Calculations on Ga on Sn's site next to Sb on Sn's site in rutile SnO2 (P42/mnm) (charge +1, spin 1/2, about Cs symmetry) with DD-PBE0 on HSE06 geometries yield a total spin-up minus spin-down population of the Ga atoms of -0.01 electrons, a total spin-up minus spin-down population of the O atoms of 1.02 electrons, a total spin-up minus spin-down population of the Sb atoms of 0.00 electrons and a total spin-up minus spin-down population of the Sn atoms of -0.01 electrons.